compound	symmetry	system	functional	result
calcium fluoride (CaF2)	Fm-3m, No. 225	V_Ca-mediated Sn_Ca diffusion, fluorite-type, q=0	DFT-HSE06	ΔE_m for 3D migration 1.68 eV; maximum E_saddle among steps that move the dopant 1.31 eV
Ti4Ni2O	Fd-3m, No. 227	O_i diffusion, path: the easiest	r2SCAN on a learned potential's paths	diffusion barrier 1.95 eV